{"formula": "rutile SnO2", "case": "substitutional Mg on the Sn site (Mg_Sn), charge 0, spin 1, about C2v symmetry, nucleus: Sn with 6 O at 2.01 to 2.15 Å, 2.15 Å from the atom with the most spin, mean of 2 alike", "xc": "DD-PBE0 on HSE06 geometries", "remark": "the isotropic part lacks core polarization", "a_iso(¹¹⁹Sn) [MHz]": 71.6, "axial component b of the tin-119 hyperfine tensor (A∥ = A_iso + 2b) [MHz]": 2.78}